Computed values

Within CCSD(T)//ωB97X-D3(BJ), neutral loss of AsH3 on electron ionization of gaseous BH2(AsH3) (products: BH2⁺ + AsH3 + 2 e⁻) (remark: not checked against measurements; the neutral has a lower form) is found to have a thermochemical threshold energy at 0 K of 9.25 eV.